First-principles data

According to DFT-HSE06, TlV2SbO8 (space group Pnma) (remark: without LO-TO splitting) has a highest phonon wavenumber at q = 0 (without LO–TO splitting) of 1075 1/cm.
According to DFT-r2SCAN, In2TeSe4 (space group I4/m) has a G of 15 GPa and a modulus of elasticity of 37 GPa.
According to DFT-HSE06, Cs2PbTe3 (space group Pnma) has a computed minimum vertical gap between the valence and conduction bands of 1.29 eV and a bandgap calculated with spin–orbit coupling (SOC) of 0.56 eV.
At the r2SCAN+rVV10 level, a Ba₂Sc₂O₅(310) slab (space group Ima2) shows a surface energy of 1.3 J/m^2.